First-principles data

Formula  Space group  Method  CIELAB lightness  a* value  CIELAB b*  C* value in CIELAB color space
Nd2NiB10  Pbam  r2SCAN meta-GGA  70  1  6  6